{"compound": "hexagonal Ta2AlC", "space_group": "P6_3/mmc", "system": "chlorine interstitial, HCl/H2 atmosphere at 1 bar per gas, in the absence of compound formation", "method": "r2SCAN+rVV10 on rescaled r2SCAN geometries", "remark": "not checked against measurements", "log10 of the equilibrium concentration of dissolved Cl in atoms per host atom at 100 °C": -45.5, "log10 of the equilibrium concentration of dissolved Cl in atoms per host atom at 400 °C": -27.8, "log10 of the equilibrium concentration of dissolved Cl in atoms per host atom at 800 °C": -19.5}